Computed values

At the r2SCAN+rVV10 level, the NbSe5(010) surface in Cmcm, No. 63 (terminated by 2 Se over Se) shows a work function of 4.44 eV.